Calculated properties

- amorphous InGaZnO4 of low density (5.53 g/cm³), Ga atom (neighbours O at 1.83, 1.84 and 1.88 Å; H at 1.65 Å; nearest metal In at 3.02 Å; 1.65 Å from the defect) at an O vacancy holding one H (charge +1; as H on metal; the missing O was bonded to 2 In, 1 Ga and 1 Zn; nearest metals Ga at 1.8 Å, In at 2.2 Å, In at 2.6 Å, Zn at 3.6 Å and Zn at 3.7 Å): DFT-r2SCAN (remark: such values missed their lab check; a learned potential made the glass; includes a lasting rearrangement of the glass) gallium-71 quadrupolar coupling C_Q 12.7 MHz, electric field gradient asymmetry parameter 0.77